First-principles data

formula, case, theory, result
the reactant complex of the gas-phase ligand exchange Cu(acac)2 + SiH3N(CH3)2 → Cu(N(CH3)2)(acac) + SiH3OC(CH3)(CHC(CH3)(O)), doublet; acac: acetylacetonate, ωB97X-D3(BJ), "entropy with respect to the infinitely separated reactants (298 K, 1 bar) -179.1 J/(mol K); total Hirshfeld charge of the reactant 1 fragment -0.01 e; sum of atomic spin populations over the first reactant 1.00"
association complex formed by Rh(CH₂CHCH₂)(CO)₂ and AlCl₃ in the gas phase before they exchange ligands to yield RhCl(CO)₂ and Al(CH₂CHCH₂)Cl₂, calculated as a singlet, ωB97X-D3(BJ), "entropy with respect to the infinitely separated reactants (298 K, 1 bar) -178.5 J/(mol K); d(Rh–Al) of the additional bond between the reactants 2.47 Å; Mayer bond order for the additional inter-reactant Rh-Al bond 0.49; total Hirshfeld charge of the reactant 1 fragment 0.41 e"
intermediate of the gas-phase ligand exchange Cu(hfac)(vtms) + AlH3 → CuH(vtms) + AlH2(hfac), "singlet, with both the old and the new bonds; hfac: hexafluoroacetylacetonate, vtms: vinyltrimethylsilane, SiC5H12", ωB97X-D3(BJ), "entropy with respect to the infinitely separated reactants (298 K, 1 bar) -156.0 J/(mol K); d(Cu–Al) of the additional bond between the reactants 2.35 Å; Mayer bond order for the additional inter-reactant Cu-Al bond 0.47; d(Cu–H) of the additional bond between the reactants 1.73 Å; Mayer bond order for the additional inter-reactant Cu-H bond 0.37; total Hirshfeld charge of the reactant 1 fragment 0.12 e"
initial adduct of Al(CH₃)₃ with SiH₃NHSiH₃ in their gas-phase reaction to form Al(N(SiH₃)₂)(CH₃)₂ and CH₄, singlet; second reactant: a molecular model of an imide bridge; surface modeled: silicon nitride, ωB97X-D3(BJ), "entropy with respect to the infinitely separated reactants (298 K, 1 bar) -192.5 J/(mol K); total Hirshfeld charge of the reactant 1 fragment -0.26 e"
the reactant complex of the gas-phase oxidative addition Ru(dmbd)(CO)2 + HI → RuH(dmbd)I(CO)2, "singlet; dmbd: 2,3-dimethylbutadiene", ωB97X-D3(BJ), "entropy with respect to the infinitely separated reactants (298 K, 1 bar) -146.2 J/(mol K); total Hirshfeld charge of the reactant 1 fragment -0.18 e"
product complex for SiCl₃(CH₂CH₂CH₃) + Si(O)(OSiH₃)₃ → SiCl₃(CH₂CH₂CH₂) + Si(OH)(OSiH₃)₃ in the gas phase, "doublet; second reactant: a molecular model of a non-bridging oxygen, which is an Si-O radical; surface modeled: silica", ωB97X-D3(BJ), "entropy with respect to the infinitely separated reactants (298 K, 1 bar) -193.8 J/(mol K); total Hirshfeld charge of the reactant 1 fragment 0.28 e; sum of atomic spin populations over the first reactant 0.96"
the reactant complex of the gas-phase reaction WCl5 + Si(OCH3)(OSiH3)3 → W(OSi(OSiH3)3)Cl4 + CH3Cl, doublet; second reactant: a molecular model of a methoxy group; surface modeled: silica, ωB97X-D3(BJ), "entropy with respect to the infinitely separated reactants (298 K, 1 bar) -221.3 J/(mol K); total Hirshfeld charge of the reactant 1 fragment -0.07 e; sum of atomic spin populations over the first reactant 0.98"
reactant complex of the gas-phase oxidative addition Ru(Me-amd)2(CO) + H2O → RuH(Me-amd)2(OH)(CO), "singlet; Me-amd: N,N'-dimethylacetamidinate", ωB97X-D3(BJ), "entropy with respect to the infinitely separated reactants (298 K, 1 bar) -174.6 J/(mol K); total Hirshfeld charge of the reactant 1 fragment -0.09 e"
association complex formed by SiCl(CH₃)₃ and BH₃ in the gas phase before they exchange ligands to yield SiHCl(CH₃)₂ and BH₂CH₃, calculated as a singlet, ωB97X-D3(BJ), "entropy with respect to the infinitely separated reactants (298 K, 1 bar) -117.2 J/(mol K); d(Cl–B) of the additional bond between the reactants 2.23 Å; Mayer bond order for the additional inter-reactant Cl-B bond 0.42; total Hirshfeld charge of the reactant 1 fragment 0.27 e"
pre-reactive complex for the protonolysis reaction MoO₂Cl₂ + N₂H₄ → MoO₂(NH₂NH)Cl + HCl in the gas phase, calculated as a singlet, ωB97X-D3(BJ), "entropy with respect to the infinitely separated reactants (298 K, 1 bar) -166.2 J/(mol K); total Hirshfeld charge of the reactant 1 fragment -0.28 e"
initial adduct of MoCl₅ with Si(OH)₂(OSiH₃)₂ in their gas-phase reaction to form Mo(OSi(OH)(OSiH₃)₂)Cl₄ and HCl, doublet; second reactant: a molecular model of a geminal silanol; surface modeled: silica, ωB97X-D3(BJ), "entropy with respect to the infinitely separated reactants (298 K, 1 bar) -198.0 J/(mol K); total Hirshfeld charge of the reactant 1 fragment -0.07 e; sum of atomic spin populations over the first reactant 0.98"
intermediate in the gas-phase formation of AlH(CH₃)₂ and BH₂Cl from Al(CH₃)₂Cl and BH₃ via ligand exchange, "total spin 0, having both the existing and the new bonds", ωB97X-D3(BJ), "entropy with respect to the infinitely separated reactants (298 K, 1 bar) -149.5 J/(mol K); d(Al–B) of the additional bond between the reactants 2.44 Å; Mayer bond order for the additional inter-reactant Al-B bond 0.17; total Hirshfeld charge of the reactant 1 fragment 0.17 e"
MoOCl₃···SiH₃ pre-reaction complex for gas-phase abstraction leading to MoOCl₂ + SiH₃Cl, triplet spin state, ωB97X-D3(BJ), "entropy with respect to the infinitely separated reactants (298 K, 1 bar) -141.6 J/(mol K); d(Mo–Si) of the additional bond between the reactants 3.10 Å; Mayer bond order for the additional inter-reactant Mo-Si bond 0.29; total Hirshfeld charge of the reactant 1 fragment -0.01 e; sum of atomic spin populations over the first reactant 1.33"
reactant complex of the gas-phase ligand exchange MoH2Cp2 + BCl3 → MoHCp2Cl + BHCl2, calculated as a singlet, ωB97X-D3(BJ), "entropy with respect to the infinitely separated reactants (298 K, 1 bar) -154.6 J/(mol K); d(Mo–B) of the additional bond between the reactants 3.03 Å; Mayer bond order for the additional inter-reactant Mo-B bond 0.15; total Hirshfeld charge of the reactant 1 fragment 0.41 e"
reactant complex of the gas-phase abstraction Rh(Me-amd)(CO)2 + OH → Rh(CH3NC(CH3)NCH2)(CO)2 + H2O, "doublet; Me-amd: N,N'-dimethylacetamidinate", ωB97X-D3(BJ), "entropy with respect to the infinitely separated reactants (298 K, 1 bar) -150.7 J/(mol K); d(Rh–O) of the additional bond between the reactants 2.13 Å; Mayer bond order for the additional inter-reactant Rh-O bond 0.82; total Hirshfeld charge of the reactant 1 fragment 0.34 e; sum of atomic spin populations over the first reactant 0.73"
intermediate of the gas-phase reaction MoOF4 + Si(NH2)3 → MoF4 + Si(O)(NH2)3, "doublet, with both the old and the new bonds; second reactant: a molecular model of a K centre, which is a threefold Si with an unpaired electron; surface modeled: silicon nitride", ωB97X-D3(BJ), "entropy with respect to the infinitely separated reactants (298 K, 1 bar) -146.9 J/(mol K); total Hirshfeld charge of the reactant 1 fragment -0.35 e; sum of atomic spin populations over the first reactant 1.00"